* MnFeCo3Ni3 (space group P-4m2, no. 115): SevenNet-0 (machine-learned potential) lowest optical phonon at the zone centre (negative if imaginary) 84.62 cm⁻¹
* In5AlP3As3 (space group P3m1, no. 156): PET-OMAD-S (machine-learned potential) lowest optical phonon at the zone centre (negative if imaginary) 30.76 cm⁻¹
* ordered In0.5Al0.5N (space group P3m1, no. 156), biaxially strained by -1.5% in the (0001) plane: LDA lowest optical phonon at the zone centre (negative if imaginary) 139.8 cm⁻¹
* trigonal Te (space group P3121), -1% biaxial strain in the (0001) plane: PBEsol+D3(BJ) lowest optical phonon at the zone centre (negative if imaginary) 79.24 cm⁻¹
* orthorhombic Ca2Si (space group Pnma): r2SCAN lowest optical phonon at the zone centre (negative if imaginary) 93.74 cm⁻¹
* Si3Ge2Sn (space group P3m1, no. 156), biaxially strained by +3.6% in the (0001) plane: LDA lowest optical phonon at the zone centre (negative if imaginary) 57.51 cm⁻¹
* ordered Sn0.375Ge0.625 (space group P3m1, no. 156), under 0.5 GPa pressure: GFN1-xTB (tight binding) lowest optical phonon at the zone centre (negative if imaginary) 18.14 cm⁻¹
* ordered Al0.5Ga0.5N (space group P3m1, no. 156): BLYP lowest optical phonon at the zone centre (negative if imaginary) 186.7 cm⁻¹
* Zn3In2S6 (space group P3m1, no. 156), +3.6% biaxial (0001) strain at constant perpendicular cell length: PBE+D3(BJ) lowest optical phonon at the zone centre (negative if imaginary) 31.44 cm⁻¹
* Ni2CN (space group P4/mmm, no. 123), lattice fixed to that of V2CN: PET-OMat-S (machine-learned potential) lowest optical phonon at the zone centre (negative if imaginary) -325.4 cm⁻¹
* Zn2SbI (space group P3m1, no. 156): PBE+D3(BJ) lowest optical phonon at the zone centre (negative if imaginary) 17.80 cm⁻¹
* TiTa5Al2C4 (space group P3m1, no. 156): PET-MAD-S 1.6 (machine-learned potential) lowest optical phonon at the zone centre (negative if imaginary) 49.93 cm⁻¹
* CdZn9 (space group Amm2): SevenNet-0 (machine-learned potential) (remark: doubtful: it relaxed to a cell whose proportions differ from the given one's by over 8%) lowest optical phonon at the zone centre (negative if imaginary) 16.53 cm⁻¹
* HfZr2Se6 (space group C2/m, no. 12): SevenNet-l3i5+D3(BJ) (machine-learned potential) lowest optical phonon at the zone centre (negative if imaginary) 53.17 cm⁻¹
* beryllium chloride (space group P-3m1, no. 164): PBE+D3 lowest optical phonon at the zone centre (negative if imaginary) 88.32 cm⁻¹, mean electronic relative permittivity 3.503
* AgNaCl2 (space group R-3m): PBEsol lowest optical phonon at the zone centre (negative if imaginary) 86.14 cm⁻¹